Sc5RhAu4 (P4/mmm) / r2SCAN meta-GGA / resistivity times mean free path along worst axis 13.3 ×10⁻¹⁶ Ω m²
monoclinic C10H8Br2CdN2 (C2/c, No. 15) / r2SCAN+rVV10 / elastic constant (C46) 0.3 GPa
monoclinic cadmium palladium chloride (CdPdCl4) (P21/c, No. 14) / r2SCAN+rVV10 / electrons per atom (filled shells, Cd 4d) 10 / band centre from the valence band top (filled shells, Cd 4d) -8.10 eV / electrons per atom (filled shells, Pd 4d) 8.8 / band centre from the valence band top (filled shells, Pd 4d) -2.06 eV / electrons per atom (filled shells, Cl 3p) 5.5 / band centre from the valence band top (filled shells, Cl 3p) -3.30 eV
cubic radium ytterbium tantalum oxide (Ra2YbTaO6) (Fm-3m, No. 225) / r2SCAN shifted to the HSE06 gap / refractive index at long wavelengths 1.90 / electronic permittivity 3.61 / refractive index at 589 nm 1.92 / Abbe number 62 / onset of direct absorption at 1 per μm 4.76 eV / calculated onset above band gap 0.11 eV
triclinic gadolinium tungsten oxide (Gd2W2O9) (P-1, No. 2) / r2SCAN meta-GGA / energy above hull 22 meV/atom / cohesive energy 6.77 eV/atom / density 8.37 g/cm³ / formation energy with spin-orbit coupling -2.948 eV/atom; vs lab value: Gd2W2O9 (P21/c): formation enthalpy -3795 kJ/mol (298 K)
orthorhombic intermetallic Ni4CuZn (Cmmm, No. 65) / r2SCAN meta-GGA / states at the Fermi level 1.24 per eV per atom
orthorhombic magnesium iron germanide (MgFeGe) (Pnma, No. 62) / r2SCAN meta-GGA / mean Bader basin volume (Mg) 6.2 Å³ / mean Bader basin volume (Fe) 15.5 Å³ / mean Bader basin volume (Ge) 27.1 Å³
Ag2GeSiSe4 (Pmn21) / r2SCAN+rVV10 / volume 25 Å³ per atom
monoclinic scandium ruthenium germanide (Sc3RuGe3) (C2/m, No. 12), 99Ru Mössbauer effect / r2SCAN meta-GGA / isomer shift against Ru metal (Ru) -0.34 mm/s / quadrupole coupling (Ru) -0.26 mm/s / field gradient Vzz (Ru) -3.39 ×10²¹ V/m² / field gradient's asymmetry (Ru) 0.80
orthorhombic Zr5GeBi2 (Pbam, No. 55) / r2SCAN meta-GGA / permittivity at 633 nm (ε1) 2.9 / permittivity at 633 nm (ε2) 19
tetragonal intermetallic La2ZrPd9 (P4/mmm, No. 123) / r2SCAN meta-GGA / resistivity times mean free path along worst axis 26.5 ×10⁻¹⁶ Ω m²
monoclinic intermetallic Ca2Cu7Zn3 (P2/m, No. 10) / r2SCAN meta-GGA / elastic constant (C44) 41.3 GPa / elastic constant (C55) 38.4 GPa / elastic constant (C66) 47.2 GPa / elastic constant (C15) 0.2 GPa / elastic constant (C25) 2.4 GPa / elastic constant (C35) 0.7 GPa